First-principles data

Sn$_2$S$_2$SeTe [P3m1, #156] (constrained to the Zr$_2$S$_2$SeTe lattice) was studied in TM, where its density of states within about 0.2 eV of the Fermi energy equals 0.209 states/eV per atom.
Within PET-OMat-S+D3(BJ) (machine-learned potential), Sc2S2BrI [Pmm2] (remark: without LO-TO splitting) is found to have a highest-frequency Γ mode without LO–TO splitting of 332 cm^-1.
Within hybrid DFT (HSE06), CuCdGaS$_3$ [Cm, #8] is found to have a calculated band gap of 1.42 eV.
cubic TiS2 [Fd-3m] was studied in DFT (r2SCAN) (remark: without LO-TO splitting), where its highest-frequency Γ mode without LO–TO splitting equals 386 cm^-1.
Ga5P3Sb2 [R3m] (-0.8% uniaxial strain along [11-20]) was studied in HISS, where its calculated minimum direct band gap equals 0.768 eV, its strain energy equals 0.739 meV atom⁻¹ and its axial stress under uniaxial loading (tensile positive) equals -1.236 GPa.
Within DFT (PBEsol), Ti$_2$NbGe$_3$ [P$\bar{6}$m2, #187] (remark: without LO-TO splitting) is found to have a highest-frequency Γ mode without LO–TO splitting of 323 cm^-1.
ordered Ge$_{0.9}$Si$_{0.1}$ [I$\bar{4}$, #82] was studied in GAM, where its ΔE$_f$ equals 0.01 eV per atom.
In$_5$Ga$_2$Sb$_3$As$_4$ [R3m, #160] (-1.2% strain applied along the [0001] axis) was studied in DFT (PBEsol) (remark: without LO-TO splitting), where its highest-frequency Γ mode without LO–TO splitting equals 243 cm^-1.
Ta$_2$HfC$_3$ [Immm, #71] (constrained to the Ta$_2$TiC$_3$ lattice) was studied in hybrid DFT (HSE06), where its calculated band gap equals 0.00 eV.
Within MACE-MPA-0 (machine-learned potential), TiNi2P2 [P-3m1] is found to have a C$_{44}$ of 72.14 GPa, a Poisson's ratio ν$_H$ in the Hill approximation of 0.296, a longitudinal acoustic velocity (polycrystalline average) of 6.501 km/s, a S-wave velocity of the polycrystalline material of 3.498 km/s and an elastic Debye temperature θ$_D$ of 489.4 K.
Within hybrid DFT (HSE06), ZrZnIn [P6$_3$/mmc, #194] is found to have a density of states within about 0.2 eV of the Fermi energy of 0.750 states/eV per atom.
BaLiCuSi [R3m, #160] was studied in DFT (PBEsol), where its C$_{13}$ equals 22.15 GPa, its C$_{33}$ equals 68.64 GPa, its C$_{44}$ equals 10.53 GPa, its Drude plasma energy ħω_p averaged over directions equals 3.456 eV, its intraband plasma frequency ω$_p$ (E ∥ ab) equals 3.901 eV and its Drude plasma energy ħω_p along the c axis equals 2.326 eV.
In$_2$BP$_3$ [I$\bar{4}$m2, #119] (-1.5% strain applied along the [001] axis) was studied in TPSS, where its cell volume per atom equals 20.6 Å^3/atom.
Within DFT (r2SCAN), InGa$_2$BAs$_3$P [Cm, #8] is found to have an average electron effective mass of 0.10 mₑ.
Within PBEsol+DMFT, Co2AlSi2 [P-3m1] (+0.75% biaxial strain in the (10-10) plane) is found to have a largest persistent d-electron local moment in the paramagnet of 0.054 Bohr magnetons, a largest instantaneous d-electron local moment of 1.289 Bohr magnetons and a quasi-particle mass in units of the bare band mass of 1.189.
Within AM05, MgIrAgIn [F-43m] is found to have a calculated band gap of 0.00 eV.